Task: estimate the PET-MAD-S 1.6+D3(BJ) (machine-learned potential) result for WSSe (space group P-3m1) (+2% biaxial strain in the (0001) plane, other dimensions held).
Answer: energy relative to the unstrained cell 13.22 meV/atom and mean in-plane stress, positive in tension 5.325 GPa

Task: estimate the DFT (PBE) result for cubic BiNa3Se3 (space group P213).
Answer: volume 26.4 Å³/atom

Q: What does optB88-vdW give for trigonal ZrSSe (space group P3m1) (uniaxially strained by -2.4% along [11-20])?
A: The lowest optical phonon at the zone centre (negative if imaginary) is 108.4 cm⁻¹.

Q: What does DFT (PBEsol) give for hexagonal PtRu9 (space group P-6m2) (external pressure of 1.5 GPa)?
A: The volume is 13.4 Å³/atom.